At the PET-OMat-S (machine-learned potential) level, BHg₃N₃ (space group P4/mmm) shows a c11 of 150.7 GPa, a c12 of 71.10 GPa, a c13 of 55.47 GPa, a c33 of 134.7 GPa and a c44 of 19.51 GPa.
According to SevenNet-l3i5 (machine-learned potential), Ni2PBr (space group R3m) (remark: doubtful: it relaxed to a cell whose proportions differ from the given one's by over 8%) has a c11 of 59.28 GPa, a c12 of 130.3 GPa, a c13 of 74.03 GPa, a c33 of 100.2 GPa and a c44 of -94.04 GPa.
At the PET-OMAD-S (machine-learned potential) level, Hf3SnS8 (space group I-42m) shows a c11 of 167.7 GPa, a c12 of 90.67 GPa, a c13 of 59.46 GPa, a c33 of 160.2 GPa and a c44 of -10.34 GPa.
At the SCAN level, beta-titanium (remark: doubtful: the cell is unstable against strain in DFT) shows a c11 of 66.39 GPa, a c12 of 120.7 GPa and a c44 of 35.84 GPa.
According to rev-vdW-DF2, O₂SnSr (space group P4mm) (remark: doubtful: the cell is unstable against strain in DFT) has a c11 of 82.86 GPa, a c12 of 105.6 GPa, a c13 of 41.95 GPa, a c33 of 31.93 GPa and a c44 of 27.56 GPa.
According to PET-OMat-S (machine-learned potential), AlC₂Nb (space group P-6) has a c11 of 171.6 GPa, a c12 of 155.1 GPa, a c13 of 131.0 GPa, a c33 of 404.9 GPa and a c44 of -57.99 GPa.
According to MACE-MPA-0 (machine-learned potential), MnSiW₂ (space group Fm-3m) (remark: not the ground state) has a c11 of 191.2 GPa, a c12 of 220.2 GPa and a c44 of 38.40 GPa.
At the BLYP level, PbS (space group F-43m) (remark: doubtful: the cell is unstable against strain in DFT) shows a c11 of 35.73 GPa, a c12 of 29.40 GPa and a c44 of -2.57 GPa.
According to DFT-PBE, selenium dioxide (space group P4₃2₁2) (remark: doubtful: the cell is unstable against strain in DFT) has a c11 of -35.88 GPa, a c12 of 62.36 GPa, a c13 of 3.17 GPa, a c33 of 38.49 GPa and a c44 of 15.57 GPa.
According to MACE-MPA-0 (machine-learned potential), O₆SiSnZn₂ (space group R3) has a c11 of 287.8 GPa, a c12 of 123.7 GPa, a c13 of 51.55 GPa, a c33 of 186.8 GPa and a c44 of 4.67 GPa.
At the PET-OMat-S (machine-learned potential) level, Zr2InSe3 (space group P-3m1) shows a c11 of 79.89 GPa, a c12 of 22.66 GPa, a c13 of 23.49 GPa, a c33 of 29.00 GPa and a c44 of -0.40 GPa.
At the PET-OMat-S (machine-learned potential) level, Al₃RuW (space group I4mm) shows a c11 of 173.7 GPa, a c12 of 194.7 GPa, a c13 of 149.9 GPa, a c33 of 196.8 GPa and a c44 of 117.1 GPa.